DFT results

1. triclinic Sb16Se21S3 (P-1), Ni interstitial (Ni_i): the study of a defect (r2SCAN+rVV10, against HSE06's band edges) defect formation energy at mid-gap under the most favorable growth conditions 1.01 eV, interstitial E_f at E_F = E_g/2 (elemental chemical potential) 0.43 eV
2. wolframite-type zinc molybdate: r2SCAN+rVV10 bulk modulus K 158 GPa
3. orthorhombic BiTlNa (Pnma): r2SCAN+rVV10 formation energy per atom -0.2 eV per atom
4. orthorhombic In3Pt4Sr2 (Cmce): r²SCAN formation energy per atom -0.8 eV per atom
5. trigonal Mo4Ta3Ti2 (P-3m1), (10-13) surface: r²SCAN surface energy σ 2.6 J/m2
6. rhombohedral AlIr3U2 (R-3m): r²SCAN rigidity modulus 82 GPa, Young's modulus 216 GPa
7. trigonal TiKIO6 (P312): r²SCAN net magnetic moment μ 0.0 Bohr magnetons per atom
8. orthorhombic H5BNCl (Cmc21): r2SCAN+rVV10 rigidity modulus 8 GPa, Young's modulus 19 GPa
9. Cd15Be8ZrO24 (P1): r²SCAN density ρ 6.36 g/cc, energy above the convex hull of competing phases 121 meV/atom, cohesive energy E_c 4.35 eV per atom, N(E_F) 0.06 per eV per atom
10. cubic Ni7O8 (Fm-3m): r2SCAN+U rigidity modulus 99 GPa, Young's modulus 252 GPa
11. cubic V3Hf3N (Fd-3m), treated as non-magnetic: r2SCAN+rVV10 density ρ 10.93 g/cc, cohesive energy E_c 6.28 eV per atom, N(E_F) 1.005 per eV per atom
12. tetragonal NiSmSb2 (P4/nmm): r2SCAN+rVV10 (remark: 4f moments left out) net magnetic moment μ 0.0 Bohr magnetons per atom
13. monoclinic Mg3Se2S (Cc): HSE volume per atom 25 A^3/atom
14. orthorhombic Al3Th2Si4 (Cmce), (130) surface: r²SCAN E_vac − E_F 3.9 eV
15. orthorhombic GaZnAgSe3 (C222): HSE calculated VBM–CBM gap 1.3 eV
16. trigonal Zn4MgS5 (P3m1): r2SCAN+rVV10 formation energy per atom -1.1 eV per atom